Computed values

When one NH3 molecule in amorphous SiO2 of ordinary density, built by bond switching (at one cell's lowest site, centred 2.28 Å from the nearest atom of the undisturbed glass, closest contact N to Si 2.03 Å, at rest) is calculated with r²SCAN+rVV10 (remark: the glass is a bond-switching model), the rigid-host harmonic frequency ω of guest mode 7 (in descending order of frequency) is 730 cm-1, the rigid-host harmonic frequency ω of guest mode 8 (in descending order of frequency) is 720 cm-1, the rigid-host harmonic frequency ω of guest mode 9 (in descending order of frequency) is 350 cm-1, the rigid-host harmonic frequency ω of guest mode 10 (in descending order of frequency) is 240 cm-1, the rigid-host harmonic frequency ω of guest mode 11 (in descending order of frequency) is 210 cm-1 and the rigid-host harmonic frequency ω of guest mode 12 (in descending order of frequency) is 190 cm-1.